Relaxed structures from a DFT study of Zn on Hf's site near the interface of amorphous HfO2 on amorphous InGa3Zn2O8

They can include metastable forms and reference structures, such as a clean host or a free molecule. Learned potentials proposed many of the starting structures, and made any amorphous part.

A periodic cell (Ga30Hf39In10O160Zn21, net moment 2 μB), relaxed in r2SCAN:
260
Lattice="11 0 0 0 11 0 0 0 25.96" pbc="T T T"
O 6.276 8.544 0.077
Ga 0.843 4.817 0.202
O 0.664 1.33 0.37
Ga 1.844 9.318 0.538
O 4.294 0.021 0.625
Zn 4.745 1.927 0.935
O 4.525 5.446 0.871
O 0.455 8.108 0.899
O 3.473 8.452 0.902
O 10.27 5.826 0.965
In 9.755 2.382 1.094
O 7.638 9.942 1.232
Zn 7.246 0.84 1.69
O 1.834 5.488 1.669
O 7.184 5.813 1.73
Zn 7.044 7.878 1.773
In 9.837 9.733 1.799
O 1.103 10.362 1.935
Ga 4.515 9.73 2.015
Ga 1.442 1.279 2.122
O 3.18 2.038 2.181
O 6.218 2.561 2.152
Zn 5.741 4.49 2.171
In 3.531 6.742 2.34
Ga 0.547 6.753 2.295
O 8.96 7.787 2.328
O 9.311 0.757 2.423
O 0.59 3.004 2.382
O 8.897 3.667 2.547
Ga 8.906 5.56 2.526
Zn 2.673 3.847 2.728
O 5.252 8.027 2.852
O 5.808 0.007 2.953
O 1.776 7.819 3.15
O 4.256 4.902 3.447
O 3.404 10.143 3.456
Zn 7.582 2.8 3.648
O 10.597 5.772 3.554
Zn 4.103 0.987 3.674
Ga 1.579 9.631 3.708
Ga 0.18 4.04 3.889
O 10.312 9.591 3.965
O 1.185 0.732 4.057
O 8.193 6.005 4.288
In 10.098 0.737 4.479
In 9.03 7.928 4.487
Ga 6.745 10.607 4.465
O 1.9 4.259 4.582
Ga 5.405 7.831 4.713
O 7.078 8.845 4.714
O 8.03 0.946 4.912
O 3.489 6.91 4.921
O 10.243 2.927 5.019
O 6.609 3.526 5.093
Ga 3.466 5.064 5.186
O 3.704 1.926 5.251
Ga 7.218 5.159 5.548
O 1.643 9.32 5.584
O 5.908 6.408 5.735
O 5.885 0.222 5.973
In 1.921 1.206 6.004
Zn 5.059 2.881 6.165
Ga 2.769 8.03 6.16
O 9.743 7.871 6.445
O 4.588 8.679 6.375
O 10.811 0.292 6.538
Zn 0.02 9.291 6.659
Ga 7.467 1.093 6.755
Ga 10.455 3.364 6.79
O 4.071 4.5 6.856
Ga 4.76 10.371 7.121
O 1.06 2.605 7.308
O 10.549 5.111 7.295
O 7.95 5.162 7.27
O 3.047 0 7.404
Zn 5.67 7.22 7.423
O 6.315 2.302 7.568
O 9.091 2.284 7.555
Ga 9.129 6.589 7.615
O 2.031 7.427 7.732
O 8.316 10.727 7.772
Ga 9.935 0.595 8.197
O 7.418 7.622 8.242
Zn 0.937 5.857 8.281
O 5.787 10.388 8.632
In 7.701 3.58 8.667
O 0.397 9.805 8.653
Ga 4.215 4.645 8.784
O 4.555 6.634 8.894
Ga 7.457 9.398 8.86
Ga 2.205 10.317 8.902
Zn 1.774 2.638 9.016
Zn 5.468 1.517 9.18
O 3.775 2.848 9.159
O 10.211 6.88 9.206
Ga 2.858 7.371 9.464
O 6.024 4.598 9.6
O 2.375 5.45 9.609
O 3.466 9.16 9.592
O 1.953 0.758 9.972
O 9.913 0.983 10.029
Ga 10.727 8.674 10.009
O 7.187 2.023 10.076
O 8.955 9.309 10.135
In 6.334 6.622 10.198
O 8.875 4.144 10.439
O 6.436 8.811 10.494
O 1.339 7.823 10.612
Ga 9.566 5.856 10.676
Ga 4.88 9.876 10.679
O 4.849 0.7 10.797
O 1.132 3.13 10.755
Ga 8.315 0.909 11.011
Zn 0.49 0.434 11.138
In 3.311 1.984 11.212
O 8.16 6.84 11.197
Ga 1.845 4.785 11.421
Zn 7.206 3.454 11.525
O 3.546 4.012 11.701
O 10.982 5.319 11.698
Ga 7.965 8.78 11.7
O 5.084 6.674 11.879
O 0.091 9.595 11.868
In 10.258 3.143 12.018
O 7.706 10.658 12.213
O 4.537 9.368 12.401
O 8.333 2.09 12.497
Ga 4.739 5.051 12.538
Ga 1.135 8.032 12.505
O 10.953 1.281 12.805
O 2.118 6.315 12.838
O 2.783 0.922 12.923
O 6.253 4.12 12.972
Zn 5.699 8.048 13.204
O 1.282 3.709 13.324
O 10.595 7.398 13.428
O 7.606 8.224 13.401
Zn 10.359 10.405 13.461
Zn 3.46 10.218 13.63
O 9.706 4.193 13.821
Hf 0.256 5.51 13.886
Hf 7.4 0.795 14.079
Hf 1.525 1.92 14.097
O 2.107 8.612 14.071
O 4.321 5.224 14.392
Zn 8.916 7.412 14.561
O 5.701 2.013 14.704
Hf 3.184 6.902 14.716
O 8.919 10.671 14.728
Hf 5.785 4.009 15.041
O 4.923 7.927 14.983
O 0.548 10.84 15.053
O 8.427 2.126 15.334
O 6.126 10.605 15.275
O 1.671 5.646 15.386
O 2.976 2.39 15.507
O 3.312 10.551 15.53
O 7.372 5.049 15.6
O 10.09 5.933 15.636
O 0.304 2.272 15.712
Hf 9.184 4.048 15.831
Hf 9.923 0.854 16.094
Hf 4.598 0.972 16.12
Hf 1.562 9.455 16.13
O 7.942 7.839 16.195
Hf 6.165 8.855 16.435
O 2.689 7.658 16.603
O 10.991 8.109 16.709
O 5.42 3.953 17.025
Hf 1.813 2.989 17.143
O 10.98 4.132 17.103
Hf 0.711 6.218 17.109
O 10.116 10.38 17.483
O 5.956 1.215 17.613
O 5.47 7.193 17.578
O 8.455 4.282 17.738
Hf 6.879 5.647 17.783
Hf 9.14 8.483 17.764
O 3.498 1.884 17.893
O 9.512 1.853 17.864
O 4.936 9.732 17.915
O 7.494 9.692 17.902
O 2.168 10.054 17.879
O 2.205 4.815 18.041
Hf 3.667 8.104 18.428
O 1.032 1.721 18.498
O 8.252 6.84 18.713
Hf 5.275 2.848 18.793
Hf 10.054 3.662 18.923
O 10.77 5.76 18.941
O 1.653 7.487 18.987
Hf 10.106 0.432 19.218
Hf 6.43 10.947 19.216
Hf 2.678 0.474 19.295
O 6.103 4.78 19.418
O 10.149 8.418 19.564
O 3.819 6.484 19.705
O 6.912 2.096 19.815
Hf 1.805 5.591 19.945
O 4.626 0.938 19.985
O 3.242 9.424 20.088
O 8.402 10.806 20.096
O 0.784 10.769 20.163
O 0.754 3.873 20.319
O 8.875 4.54 20.314
O 9.866 2.083 20.445
O 4.192 3.466 20.425
Hf 9.486 6.51 20.493
Hf 0.989 8.756 20.534
O 6.175 9.77 20.922
O 2.339 1.611 21.073
Hf 4.808 5.365 21.131
Hf 7.591 3.288 21.282
O 0.463 6.744 21.296
O 8.072 7.691 21.338
Hf 0.542 2.267 21.537
O 2.733 5.502 21.828
Hf 8.153 9.632 21.783
Hf 4.402 9.05 21.87
O 10.338 9.429 21.949
Hf 4.167 1.975 21.957
O 6.653 4.94 22.003
O 5.327 7.197 21.986
O 2.316 8.396 22.148
O 6.131 2.282 22.526
O 9.134 5.757 22.548
O 4.227 10.991 22.463
O 8.666 2.803 22.921
O 4.219 4.109 22.891
Hf 7.208 6.723 23.008
O 0.469 3.47 23.117
O 0.447 0.932 23.222
Hf 1.666 6.767 23.156
O 7.174 8.769 23.458
O 8.734 10.759 23.45
Hf 10.723 10.139 23.759
O 3.151 1.714 23.938
Hf 9.661 4.347 23.856
O 4.343 9.006 23.936
O 0.37 8.187 24.015
Hf 7.039 2.276 24.416
O 0.281 5.774 24.528
O 5.782 6.064 24.507
O 3.069 6.445 24.527
Hf 3.935 10.854 24.531
O 6.081 0.366 24.623
Hf 1.296 2.191 24.655
O 8.414 6.74 24.808
O 1.914 10.275 24.935
O 8.008 4.003 25.026
Hf 4.145 4.725 24.994
Hf 7.515 10.016 25.067
Zn 4.643 7.627 25.221
O 5.372 3.052 25.355
O 2.319 3.842 25.444
Hf 10.184 7.346 25.419
O 10.649 3.474 25.526
O 9.624 9.452 25.506
Zn 7.159 5.547 25.815
O 8.171 1.309 25.878

A periodic cell (Ga30Hf39In10O160Zn21), relaxed in r2SCAN:
260
Lattice="11 0 0 0 11 0 0 0 25.96" pbc="T T T"
Ga 0.81 4.846 0.155
O 0.657 1.311 0.362
Ga 1.864 9.29 0.526
O 4.254 0.054 0.61
O 4.511 5.432 0.838
O 3.518 8.424 0.844
O 6.346 9.08 0.769
Zn 4.71 1.947 0.904
O 0.429 8.105 0.889
O 10.196 5.844 0.982
O 7.461 10.021 1.04
In 9.782 2.336 1.078
Zn 7.222 0.942 1.655
O 1.783 5.465 1.651
O 7.195 5.704 1.723
In 9.928 9.721 1.802
Ga 4.644 9.711 1.934
O 1.15 10.338 1.927
Ga 1.465 1.259 2.111
Zn 5.67 4.449 2.126
Zn 6.977 7.625 2.055
O 3.18 2.037 2.181
O 6.169 2.55 2.188
Ga 0.529 6.735 2.29
In 3.52 6.692 2.287
O 8.895 7.904 2.305
O 9.261 0.678 2.37
O 0.573 2.957 2.393
Ga 8.917 5.44 2.509
O 8.892 3.571 2.557
Zn 2.654 3.837 2.717
O 5.199 7.915 2.914
O 5.869 10.989 2.934
O 1.795 7.795 3.108
O 4.223 4.89 3.449
O 3.482 10.104 3.386
O 10.581 5.736 3.547
Zn 4.138 0.957 3.641
Zn 7.555 2.758 3.675
Ga 1.674 9.61 3.694
Ga 0.182 4.003 3.898
O 1.207 0.699 4.042
O 10.327 9.576 3.977
O 8.156 6.011 4.223
In 10.108 0.713 4.463
In 9.027 7.924 4.472
Ga 6.761 10.579 4.465
O 1.891 4.216 4.587
O 7.052 8.804 4.69
Ga 5.339 7.798 4.761
O 8.041 0.931 4.902
O 10.241 2.899 5.026
O 3.452 6.881 4.982
O 6.607 3.526 5.101
O 3.729 1.885 5.231
Ga 3.445 5.038 5.195
Ga 7.224 5.161 5.532
O 1.671 9.306 5.566
O 5.905 6.387 5.762
O 5.906 0.196 5.971
In 1.934 1.2 5.991
Zn 5.058 2.866 6.165
Ga 2.758 8.012 6.213
O 9.755 7.85 6.423
O 4.58 8.666 6.402
O 10.819 0.281 6.52
Zn 0.023 9.288 6.618
Ga 7.483 1.08 6.756
Ga 10.461 3.345 6.798
O 4.052 4.468 6.861
Ga 4.767 10.369 7.125
O 7.975 5.152 7.244
O 1.069 2.584 7.306
O 10.566 5.093 7.3
Zn 5.686 7.207 7.447
O 3.05 10.993 7.401
O 6.322 2.287 7.562
O 9.096 2.264 7.557
Ga 9.141 6.582 7.612
O 1.998 7.439 7.772
O 8.331 10.706 7.761
Ga 9.953 0.564 8.197
O 7.435 7.615 8.24
Zn 0.931 5.842 8.318
O 0.384 9.817 8.643
O 5.797 10.388 8.632
In 7.707 3.577 8.659
Ga 4.214 4.642 8.787
O 4.546 6.631 8.9
Ga 7.462 9.392 8.861
Ga 2.201 10.316 8.9
Zn 1.777 2.635 9.018
Zn 5.473 1.519 9.182
O 3.779 2.846 9.167
O 10.213 6.879 9.204
Ga 2.855 7.37 9.488
O 6.03 4.603 9.58
O 2.376 5.449 9.628
O 3.466 9.16 9.59
O 1.954 0.756 9.97
O 9.91 0.978 10.025
Ga 10.727 8.682 10.011
O 7.184 2.036 10.079
O 8.955 9.307 10.136
In 6.33 6.617 10.213
O 8.87 4.151 10.434
O 6.434 8.807 10.491
O 1.332 7.832 10.619
Ga 9.563 5.862 10.678
Ga 4.879 9.876 10.679
O 4.85 0.698 10.795
O 1.134 3.129 10.754
Ga 8.315 0.921 11.011
Zn 0.489 0.449 11.139
In 3.314 1.982 11.215
O 8.158 6.844 11.201
Ga 1.847 4.777 11.444
Zn 7.205 3.468 11.532
O 3.554 4.01 11.711
O 10.976 5.319 11.7
Ga 7.961 8.791 11.701
O 5.072 6.678 11.881
O 0.091 9.607 11.869
In 10.254 3.156 12.028
O 7.698 10.669 12.208
O 4.525 9.367 12.397
O 8.333 2.103 12.495
Ga 1.132 8.043 12.512
Ga 4.733 5.058 12.556
O 10.953 1.296 12.804
O 2.115 6.324 12.842
O 2.784 0.928 12.927
O 6.264 4.148 12.983
Zn 5.693 8.055 13.205
O 1.283 3.723 13.316
O 10.587 7.404 13.422
O 7.598 8.233 13.397
Zn 10.369 10.422 13.465
Zn 3.456 10.22 13.634
O 9.707 4.202 13.837
Hf 0.252 5.521 13.89
Hf 7.396 0.812 14.081
Hf 1.526 1.93 14.1
O 2.099 8.624 14.077
O 4.324 5.244 14.407
Zn 8.914 7.427 14.558
O 5.701 2.045 14.709
Hf 3.18 6.924 14.728
O 8.924 10.697 14.719
O 4.919 7.945 14.984
Hf 5.797 4.038 15.059
O 0.564 10.877 15.05
O 8.418 2.148 15.335
O 6.12 10.625 15.262
O 1.668 5.662 15.387
O 2.974 2.412 15.502
O 3.312 10.564 15.53
O 7.384 5.066 15.623
O 10.09 5.949 15.64
O 0.299 2.315 15.704
Hf 9.188 4.061 15.854
Hf 9.927 0.886 16.084
Hf 4.589 0.997 16.109
O 7.954 7.885 16.18
Hf 1.562 9.488 16.154
Hf 6.166 8.875 16.433
O 2.691 7.685 16.616
O 10.992 8.134 16.709
Hf 1.813 3.028 17.143
O 5.426 4.008 17.053
O 10.977 4.16 17.119
Hf 0.7 6.24 17.104
O 10.134 10.412 17.464
O 5.949 1.246 17.585
O 5.487 7.205 17.577
O 9.528 1.892 17.849
O 8.464 4.316 17.771
Hf 6.866 5.644 17.833
Hf 9.138 8.523 17.752
O 3.498 1.926 17.885
O 4.94 9.738 17.918
O 7.499 9.734 17.882
O 2.159 10.112 17.89
O 2.202 4.854 18.027
Hf 3.687 8.1 18.446
O 1.044 1.765 18.507
O 8.243 6.886 18.721
Hf 5.271 2.866 18.8
Hf 10.064 3.703 18.947
O 10.753 5.814 18.937
O 1.66 7.545 19.006
Hf 10.128 0.472 19.2
Hf 6.43 10.992 19.197
Hf 2.704 0.521 19.305
O 6.184 4.741 19.49
O 10.131 8.49 19.564
O 3.844 6.463 19.682
O 6.93 2.123 19.771
O 4.646 0.969 19.95
Hf 1.788 5.655 19.936
O 3.253 9.447 20.1
O 8.411 10.848 20.07
O 0.799 10.832 20.183
O 0.766 3.917 20.315
O 9.905 2.108 20.422
O 8.926 4.592 20.393
O 4.214 3.503 20.452
Hf 9.454 6.58 20.491
Hf 0.982 8.818 20.54
O 6.176 9.819 20.909
O 2.387 1.659 21.081
Hf 7.499 3.387 21.232
Hf 4.71 5.383 21.252
O 0.389 6.819 21.289
O 8.04 7.749 21.352
Hf 0.578 2.289 21.508
Hf 8.168 9.69 21.735
O 2.643 5.655 21.774
Hf 4.405 9.134 21.866
O 10.339 9.486 21.948
Hf 4.175 2.104 22.039
O 5.286 7.262 22.001
O 6.61 5.015 22.061
O 2.259 8.49 22.194
O 4.221 0.056 22.486
O 6.189 2.243 22.476
O 9.077 5.889 22.683
O 8.639 2.873 22.852
O 4.222 4.05 22.95
Hf 7.148 6.81 23.04
O 0.481 3.493 23.099
Hf 1.58 6.809 23.105
O 0.484 0.955 23.203
O 7.124 8.902 23.433
O 8.778 10.857 23.41
Hf 9.658 4.341 23.794
Hf 10.777 10.164 23.766
O 3.14 1.743 24.003
O 0.269 8.195 24.02
O 4.379 9.04 23.96
Hf 7.027 2.366 24.371
O 0.19 5.806 24.546
O 5.692 6.155 24.515
O 2.933 6.377 24.5
Hf 3.923 10.882 24.533
O 6.073 0.443 24.604
Hf 1.275 2.217 24.651
Hf 4.099 4.661 24.867
O 1.894 10.235 24.913
Hf 7.59 10.184 24.911
O 7.993 4.109 24.968
O 8.211 7.035 24.95
Zn 4.382 7.556 25.123
O 5.397 3.079 25.39
Hf 10.087 7.377 25.432
O 10.617 3.48 25.51
O 2.285 3.844 25.456
O 9.64 9.569 25.534
O 8.176 1.366 25.821
Zn 7.076 5.595 25.787

A periodic cell (Ga30Hf39In10O160Zn21, charge -2), relaxed in r2SCAN:
260
Lattice="11 0 0 0 11 0 0 0 25.96" pbc="T T T"
Ga 0.854 4.878 0.136
O 0.69 1.3 0.356
Ga 1.805 9.226 0.518
O 0.575 7.878 0.691
O 4.281 10.975 0.684
O 4.507 5.485 0.791
Zn 4.696 1.902 0.95
O 3.511 8.426 0.877
O 10.123 5.824 0.983
In 9.718 2.404 1.066
O 7.531 9.981 1.348
Zn 7.165 0.85 1.665
O 1.766 5.455 1.675
O 7.196 5.838 1.753
Zn 7.219 7.933 1.779
In 9.77 9.871 1.854
O 1.049 10.287 1.921
Ga 1.41 1.243 2.105
Zn 5.717 4.516 2.065
Ga 4.483 9.723 2.086
O 3.152 2.005 2.199
O 6.191 2.566 2.151
Ga 0.446 6.766 2.245
In 3.489 6.718 2.271
O 0.574 2.962 2.399
O 9.203 7.88 2.422
O 9.348 0.845 2.484
Ga 8.901 5.495 2.537
O 8.878 3.629 2.587
Zn 2.632 3.837 2.667
O 5.289 8.032 2.792
O 5.721 0.036 3.039
O 1.707 7.807 3.114
O 4.235 4.893 3.391
O 3.346 10.099 3.497
Zn 7.524 2.776 3.634
O 10.598 5.732 3.56
Zn 4.042 0.969 3.7
Ga 1.509 9.606 3.718
Ga 0.198 4.027 3.88
O 1.204 0.734 4.059
O 10.342 9.678 4.093
O 8.205 6.045 4.287
In 10.112 0.81 4.5
In 9.084 7.954 4.516
Ga 6.75 10.615 4.468
O 1.917 4.223 4.587
Ga 5.43 7.824 4.653
O 7.097 8.849 4.7
O 8.03 0.957 4.935
O 3.5 6.919 4.876
O 10.261 2.949 5.052
O 6.624 3.537 5.113
Ga 3.473 5.063 5.135
O 3.724 1.913 5.293
Ga 7.237 5.176 5.533
O 1.646 9.309 5.599
O 5.911 6.414 5.708
O 5.909 0.21 6.003
In 1.922 1.234 6.006
Ga 2.789 8.027 6.132
Zn 5.072 2.904 6.165
O 4.6 8.683 6.357
O 9.758 7.893 6.48
O 10.843 0.345 6.577
Zn 0.015 9.342 6.634
Ga 7.469 1.098 6.76
Ga 10.473 3.389 6.811
O 4.077 4.527 6.832
Ga 4.757 10.37 7.12
O 1.093 2.658 7.315
O 10.551 5.134 7.318
O 7.955 5.183 7.269
O 3.05 0.011 7.407
Zn 5.68 7.242 7.389
O 6.33 2.316 7.575
O 9.114 2.313 7.586
Ga 9.137 6.602 7.626
O 2.063 7.426 7.717
O 8.335 10.754 7.793
Ga 9.951 0.627 8.22
O 7.421 7.64 8.234
Zn 0.957 5.884 8.269
O 5.792 10.393 8.633
In 7.709 3.597 8.672
O 0.407 9.816 8.659
Ga 4.228 4.663 8.754
O 4.574 6.657 8.874
Ga 7.465 9.415 8.856
Ga 2.21 10.328 8.899
Zn 1.799 2.649 9.02
O 3.795 2.865 9.15
Zn 5.486 1.531 9.177
O 10.223 6.898 9.215
Ga 2.881 7.387 9.446
O 6.028 4.618 9.572
O 2.398 5.461 9.593
O 3.48 9.176 9.588
O 1.971 0.77 9.974
Ga 10.741 8.686 10.009
O 9.938 1.002 10.054
O 7.202 2.036 10.088
O 8.966 9.326 10.13
In 6.347 6.637 10.174
O 8.887 4.15 10.443
O 6.451 8.825 10.487
O 1.364 7.835 10.594
Ga 9.581 5.86 10.677
Ga 4.896 9.891 10.673
O 4.863 0.714 10.786
O 1.167 3.142 10.762
Ga 8.329 0.917 11.019
Zn 0.522 0.442 11.157
In 3.335 2.003 11.21
O 8.17 6.846 11.176
Ga 1.872 4.817 11.404
Zn 7.252 3.457 11.559
O 3.561 4.032 11.691
O 0.009 5.323 11.675
Ga 7.979 8.792 11.687
O 0.108 9.605 11.849
O 5.11 6.692 11.861
In 10.306 3.128 12.019
O 7.712 10.667 12.216
O 4.562 9.386 12.396
O 8.379 2.088 12.503
Ga 4.758 5.073 12.522
Ga 1.167 8.045 12.488
O 0.017 1.285 12.834
O 2.132 6.324 12.807
O 2.841 0.936 12.925
O 6.233 4.095 12.966
Zn 5.722 8.061 13.205
O 1.3 3.718 13.345
O 10.613 7.418 13.386
O 7.628 8.227 13.376
Zn 10.401 10.395 13.476
Zn 3.5 10.223 13.653
O 9.717 4.208 13.769
Hf 0.264 5.528 13.861
O 2.143 8.626 14.043
Hf 7.438 0.785 14.102
Hf 1.609 1.944 14.116
O 4.304 5.254 14.361
Zn 8.946 7.463 14.555
O 5.762 2.006 14.706
Hf 3.196 6.937 14.715
O 8.948 10.659 14.742
O 4.935 7.953 14.97
Hf 5.713 4 15.052
O 0.546 10.759 15.051
O 8.511 2.123 15.326
O 6.152 10.601 15.291
O 1.665 5.69 15.353
O 3.087 2.477 15.487
O 7.302 5.059 15.541
O 3.322 10.597 15.536
O 10.065 5.964 15.582
O 0.467 2.138 15.78
Hf 9.114 4.105 15.769
Hf 9.969 0.834 16.121
Hf 4.634 0.995 16.137
O 7.957 7.901 16.157
Hf 1.584 9.454 16.176
Hf 6.169 8.849 16.471
O 2.721 7.678 16.601
O 0.005 8.105 16.697
O 5.411 3.885 17.024
O 10.953 4.108 17.003
Hf 0.689 6.199 17.086
Hf 1.852 2.995 17.16
O 5.468 7.149 17.543
O 10.131 10.373 17.512
O 5.964 1.174 17.64
O 8.423 4.243 17.649
Hf 6.836 5.598 17.82
Hf 9.144 8.485 17.763
O 9.517 1.802 17.895
O 3.507 1.864 17.89
O 7.497 9.68 17.938
O 2.17 10.111 17.891
O 2.173 4.834 18.003
O 4.947 9.671 17.971
Hf 3.67 8.053 18.474
O 1.054 1.809 18.562
O 8.215 6.829 18.668
Hf 5.288 2.814 18.843
Hf 10.054 3.614 18.87
O 10.725 5.748 18.866
O 1.637 7.504 18.971
Hf 10.069 0.397 19.287
Hf 2.676 0.503 19.341
Hf 6.409 10.914 19.281
O 6.031 4.759 19.406
O 10.123 8.435 19.545
O 3.806 6.423 19.688
O 6.918 2.077 19.844
Hf 1.759 5.631 19.945
O 4.628 0.902 19.993
O 8.768 4.463 20.124
O 3.225 9.379 20.126
O 0.797 10.781 20.144
O 8.366 10.794 20.153
O 0.697 3.913 20.299
Hf 9.449 6.422 20.429
O 9.861 2.071 20.482
O 4.18 3.414 20.455
Hf 0.954 8.77 20.563
O 6.16 9.717 20.974
O 2.359 1.625 21.13
Hf 4.69 5.288 21.231
O 0.39 6.775 21.241
Hf 7.647 3.241 21.339
O 8.103 7.645 21.335
Hf 0.559 2.318 21.56
O 2.612 5.596 21.771
Hf 8.193 9.581 21.836
Hf 4.38 9.027 21.91
O 10.351 9.505 21.897
O 6.611 4.867 21.986
O 5.294 7.152 21.988
Hf 4.192 2.014 22.072
O 2.21 8.443 22.241
O 9.167 5.504 22.281
O 6.208 2.123 22.526
O 4.215 10.957 22.52
O 4.228 3.98 22.933
Hf 7.202 6.638 22.935
O 8.66 2.767 23.012
O 0.498 3.501 23.134
Hf 1.511 6.733 23.139
O 0.497 0.942 23.212
O 7.27 8.686 23.486
O 8.808 10.698 23.513
Hf 10.821 10.125 23.782
Hf 9.584 4.396 23.935
O 0.055 8.105 23.941
O 3.175 1.656 24.038
O 4.426 8.937 23.995
O 2.968 6.316 24.44
Hf 7.059 2.17 24.455
O 5.787 6.052 24.496
O 8.582 6.163 24.481
O 0.218 5.777 24.564
Hf 3.987 10.793 24.576
O 6.123 0.217 24.718
Hf 1.3 2.209 24.661
Hf 4.152 4.588 24.854
O 1.921 10.145 24.899
Zn 4.422 7.43 25.147
Hf 7.718 9.943 25.148
O 7.982 3.835 25.206
O 5.361 2.952 25.384
O 10.673 3.471 25.54
O 2.337 3.819 25.479
Hf 9.897 7.407 25.495
O 9.847 9.668 25.635
Zn 7.177 5.555 25.807
O 8.226 1.208 25.891
O 7.901 8 25.895
